First-principles data

bare NiAl(110), Pt atom (in a molecule with no bond to the surface; bonded to 8 C) of intact adsorbed Pt(MeCp)Me3, coverage 1.08 per nm²; r²SCAN ΔSCF on r²SCAN+rVV10 geometries (remark: not checked against measurements; a charge-transfer final state, so the main line may lie higher; less sure for a transition metal in a compound); core-level Pt 4f7/2 binding-energy shift (relative to Pt bonded to 8 C in gaseous Pt(MeCp)Me3, after adding the adsorbate-free surface's work function): -0.65 eV; final-state (screening) part of the Pt 4f7/2 shift (relative to Pt bonded to 8 C in gaseous Pt(MeCp)Me3, after adding the adsorbate-free surface's work function): -1.35 eV